Formula, Space group, System, Theory, Remark, Surface energy σ [J m-2]
(1 0 0)-oriented Li4Mn3Ga2Te9 surface, "C2, #5", -, DFT-r2SCAN, -, 0.31
Zr4PtGa3, Imm2, (110) surface, DFT-r2SCAN, -, 1.70
Ru2O5, C2/c, (11-1) surface, DFT-r2SCAN, -, 1.11
(0 0 1)-oriented iron(III) tantalate surface, "Cm, #8", -, DFT-r2SCAN, may be polar, 0.57